First-principles data

| compound | space group | functional | remark | excess enthalpy over a mechanical mixture of R3m Pb3Sn2S3Se2 and R3m Pb3Sn2S3Te2 [meV atom⁻¹] |
|---|---|---|---|---|
| Pb6Sn4S6Te3Se | Cm, monoclinic | DFT (r2SCAN) | doubtful: it includes the strain energy of another functional's geometry | 3.478 |